Computed values

Task: estimate the DFT-PBEsol result for a vanadium-on-Pt substitution in fluorite-type Sn2Pt (substitution level 1/8) (remark: doubtful).
Answer: energy of substitution 1.95 eV

Q: What does MACE-MPA-0 (machine-learned potential) give for an As(Si) center in monoclinic Pt4Ca3Si2 (space group C2/m, #12) (substitution level 1/6)?
A: The energy of substitution is 0.34 eV.

Q: What does MACE-MPA-0 (machine-learned potential) give for Cl substituting for Te (site 5 of 5) in La2Te5 (space group P21/m) (1 in 20) (remark: doubtful: it includes the strain energy of another functional's geometry)?
A: The energy of substitution is -0.50 eV.

Task: estimate the DFT-PBEsol result for a La(Ba) center in orthorhombic Sn2PbBaO6 (space group Pmm2, #25) (substitution level 1/4).
Answer: energy of substitution -1.09 eV

Q: What does DFT-PBEsol give for a Cl(Se) center (next to 3 Cd and 1 Hg) in monoclinic ordered Cd0.75Hg0.25Se0.5Te0.5 (space group Pm, #6) (substitution level 1/8)?
A: The energy of substitution is -0.09 eV.

Task: estimate the DFT-r2SCAN result for Mg substituting for In (site 1 of 3) in In7Te10 (space group R32) (1 in 14).
Answer: energy of substitution 0.08 eV

Q: What does DFT-r2SCAN give for a Cu(Zn) center in hexagonal SnZnNb4C2 (space group P-6m2, #187) (substitution level 1/4)?
A: The energy of substitution is 0.71 eV.

Q: What does DFT-HSE06 give for Zn substituting for Ga (site 4 of 5) in Ga5AlNP5 (space group Pm) (1 in 10) (remark: doubtful: it includes the strain energy of another functional's geometry)?
A: The energy of substitution is 1.36 eV.

Task: estimate the PET-OMat-S (machine-learned potential) result for a Sb(Cd) center (next to 1 Se and 3 Te) in orthorhombic ordered Cd0.75Zn0.25Se0.25Te0.75 (space group Pmm2, #25) (substitution level 1/12).
Answer: energy of substitution 1.87 eV

Q: What does SCAN give for In substituting for Sn in SnSi2As4 (space group P-42m) (1 in 4) (remark: doubtful: it includes the strain energy of another functional's geometry)?
A: The energy of substitution is -0.04 eV.

Q: What does DFT-PBEsol give for a Si(Ga) center (site 2 of 3) in trigonal Ga6SbAs5 (space group P31m, #157) (substitution level 1/18) (remark: doubtful)?
A: The energy of substitution is 1.06 eV.

Task: estimate the DFT-r2SCAN result for As substituting for N (site 6 of 6) in YTa3N6 (space group P21/m) (1 in 24) (remark: doubtful: the cell isn't fully relaxed).
Answer: energy of substitution 4.59 eV